First-principles data

| compound | case | theory | remark | result |
|---|---|---|---|---|
| amorphous oxide with a metal composition of In:Ga:Zn = 1:3:6 | O atom (bonded to 1 Ga and 2 Zn; 3.14 Å from the defect) at an O vacancy holding one H (charge +1; as H on metal; the missing O was bonded to 1 Ga and 3 Zn; nearest metals Zn at 1.6 Å, Ga at 2.3 Å, Zn at 2.5 Å, Ga at 3.0 Å and Zn at 3.2 Å) | HSE06 on r2SCAN geometries | such values missed their lab check; a learned potential made the glass | NQCC C_Q for ¹⁷O -5.30 MHz |
| GaN (wurtzite), Mg content 8.33% and Ti content 8.33% of cation sites | (0001) film, ε_xx = ε_yy = 0%, single SQS cell (Ga40Mg4Ti4N48), lowest unconstrained switching pathway found, 48 f.u. switched | HSE06 on r2SCAN+rVV10 geometries | not checked against measurements | energy barrier for polarization reversal 95.9 meV per formula unit |
| clean silver (111) surface | ordered monolayer of the carboxylic acid C12H24O3 (R-COOH → RCOO* + ½ H2, R = 11-hydroxyundecyl), surface density 3.97 molecules per nm², 2 in each cell | rev-vdW-DF2 | not checked against measurements | energy change per molecule on reaction of the gas with the uncoated surface (negative if energy is released) -1.19 eV; reaction energy per unit area relative to the uncoated surface and gas-phase molecules (negative = favorable) -4.7 eV/nm²; WF of the uncoated surface 4.78 eV |
| bare Co(0001) | surface Co atom (bonded to 9 Co, and to Co of the adsorbate; level with the adsorbate-free surface's top heavy atom; one of 3 alike) beside the adsorbed product of the step Co(C5H5)(CO)* → Co(C5H5)* + CO* (earlier: CoCp(CO)2 dissociates at its bond to CO), coverage 1.19 per nm² | PBEsol ΔSCF on r2SCAN+rVV10 geometries | its lab check passed, but had no case like this; the product may have lower forms; about the mean of a spin-split line | Co 2p3/2 core-level shift with respect to the substrate line -0.01 eV |